Computed values

WTa4C5 (I4/m) was studied in PBE, where its V/N equals 11 Å^3/atom.
Nb(Cu)^{0} in sulvanite copper niobium sulfide (P-43m) (32 atoms/cell) was studied in PBE, where its net spin magnetic moment per cell equals 1.948 Bohr magnetons and its maximum local spin moment equals 0.954 Bohr magnetons.